Computed values

crystal, case, method, remark, solution energy (taking up NH3 and giving off H2O) [eV per N], change on doping in the vacuum-level step (face near the dopants minus far face) [eV]
a free-standing (101) film of 6 cation layers cut from tetragonal (P42/nmc) HfO2, "indexed on a 3.6 × 3.6 × 5.2 Å cell, bare, doped with 2 N for O and 1 O vacancy per 45 Å² cell, dopants in the outermost cation layer", PBEsol on r²SCAN+rVV10 geometries, not checked against measurements; the doped film is only metastable, 2.385, 0.26